Computed values

Within LAK on r2SCAN geometries, an H atom (neighbours Zn at 1.74 Å (which has 4 O), In at 2.00 Å (4 O); nearest O at 2.80 and 2.85 Å) at an O vacancy holding one H (charge +1; as H on metal; the missing O was bonded to 2 In and 1 Zn; nearest metals Zn at 1.9 Å, In at 2.2 Å, In at 2.5 Å, Zn at 3.2 Å and In at 3.2 Å) in amorphous indium-zinc oxide (5:1 In:Zn) (remark: such values missed their lab check, which had only other elements; a learned potential made the glass) is found to have a quadrupole coupling C_Q of ²H of 0.041 MHz and a field-gradient asymmetry η of 0.57.